Simulation summary

Within PBEsol+D3(BJ), NaLiZnSnSe4 (space group Pc) is found to have a volume per atom of 25.6 A^3/atom.
AlRu2B2 (space group P4/mbm) was studied in AM05, where its volume per atom equals 10.1 A^3/atom.